DFT results

Compound; System; Theory; Remark; Rh-O bond length in the transition state (breaking bond) [Å]; Magnitude of the imaginary vibrational wavenumber at the saddle point, slab kept rigid [cm^-1]; net atomic Bader charges summed over the adsorbate in the transition state [e]; ΔZPE‡ (forward) [eV]
reaction Rh(hfac)* → Rh* + hfac* on Rh(211); hfac: hexafluoroacetylacetonate; rev-vdW-DF2; "the barrier may be too low, as DFT didn't follow the whole path; the saddle is mainly another motion than the bond's breaking"; 3.68; 24; -0.80; -0.04